We ran rev-vdW-DF2//r²SCAN+rVV10 on aniline adsorbed on amorphous Si3N4 with 4.3 F and 4.3 NH per nm² (intact molecule, surface coverage 0.86 nm^-2) (remark: not checked against measurements; one small patch, and a learned potential made the glass; the surface is metastable, as it has a lower form) and found that its adsorption energy (negative if bound) is -0.84 eV.